First-principles data

PBEsol gives hexagonal hafnium nitride(10-10) surface (P6_3/mmc) (8.2 Å thick film) an E_surf of 2.55 J m⁻².

PET-OMAD-S (machine-learned potential) predicts that cubic intermetallic Li3Cd(110) surface (Fm-3m) (7.0 Å thick film) has an E_surf of 0.57 J m⁻².

MACE-MPA-0 (machine-learned potential) gives orthorhombic intermetallic TiW(010) surface (Cmmm) (6.8 Å thick film) an E_surf of 2.29 J m⁻².

PBE predicts that cubic intermetallic Co3Mn(111) surface (Pm-3m) (3.9 Å thick film) (remark: doubtful: it includes the strain energy of another functional's geometry) has an E_surf of 2.41 J m⁻².